Computed values

Calculations on PCl3 adsorbed on dried a-SiO$_{2}$ with strained, exposed Si sites and 1.4 free OH/nm² (lateral cell area: 1.45 nm²) with r²SCAN+rVV10 (remark: one patch of a glass that a learned potential made; the slab has a lower form) yield an adsorption-induced change in cell dipole moment, positive with the positive end outward of 0.07 e Å, an adsorption-energy ZPE correction of 0.02 eV and an entropy change upon adsorption within the harmonic approximation, T = 250 °C, p = 1 bar of -153 J/(mol K).